First-principles data

PtGaSi (P4/nmm) / DFT-HSE06 / density of electronic states g(E) within roughly 0.4 eV on either side of the Fermi level 0.288 states/eV per atom
(100)-oriented LuPb2 surface (I4/mmm), 9.6 Å thin film / PET-OMAD-S (machine-learned potential) / surface energy γ 0.74 J m⁻²
copper cadmium germanium selenide (Pc), neutral antisite Ge on the Cd sublattice, 32-atom simulation cell, with respect to the elemental phases / DFT-PBEsol / formation enthalpy 1.39 eV
K2RuF2Cl4 (C2/m), neutral Ru-site vacancy, periodic cell with 36 atoms / DFT-HSE06 (remark: doubtful) / calculated largest gap near EF 0.691 eV
K2BaMnV2O8 (P-3m1), neutral K-site vacancy, periodic cell with 28 atoms / r2SCAN+rVV10 / calculated electronic gap between occupied and empty levels 0.576 eV
Zr3CuAl3Ge2 (P-62m), neutral Al-site vacancy, periodic cell with 27 atoms / DFT-r2SCAN / average outward displacement of the defect's nearest neighbors -0.031 Å / largest host-atom relaxation distance 0.092 Å
Yb3Cu4Si4 (C2/m), Al at the Si position (6-fold site), on 1 of 12 sublattice sites / DFT-r2SCAN (remark: doubtful: two programs disagree under PBEsol) / density of electronic states g(E) within roughly 0.4 eV on either side of the Fermi level 3.288 states/eV per atom
Mg8PSe7 (Imma), pair in the middle configuration / revPBE0 (remark: doubtful) / calculated largest gap near EF 2.266 eV
(110)-oriented TiRhCu surface (I4mm), 8.9 Å thin film / vdW-DF3-opt2 / density of electronic states g(E) within roughly 0.2 eV on either side of the Fermi level 0.871 states/eV per atom
Ba2SrTaO6 (C2/m), (010) surface, 12.1 Å film / DFT-PBEsol / vacuum work function 5.29 eV
Ca2CdSbBi (Cmc2_1), neutral antisite Sb on the Cd sublattice, periodic cell with 30 atoms / DFT-HSE06 / calculated largest gap near EF 0.433 eV / calculated electronic gap between occupied and empty levels 0.000 eV
TiCoSi (P31m) / HSEsol+SOC / density of electronic states g(E) within roughly 0.4 eV on either side of the Fermi level 0.339 states/eV per atom